Computed values

At the DFT-HSE06 level, Nb on Hf's site next to a vacancy of O in monoclinic HfO2 in P21/c (on the O site with 4 Hf neighbours at a mean 2.20 Å, net spin 2 μB at charge -1 and 1 μB at charge -2) (remark: the host also self-traps holes; such energies were too low in their lab check) shows a vertical emission energy if radiative (hole capture at charge -2) of 4.55 eV.